According to rev-vdW-DF2, CH2CH2OH adsorbed on Ru(0001) precovered with 1.9 chd per nm² (1.59 nm² cell, chd: 1,3-cyclohexadiene) (remark: this method missed its lab check on clean surfaces; the clean surface's cell may differ in width) has a ΔE_ads relative to the clean surface (positive = weaker adsorption) of 0.25 eV.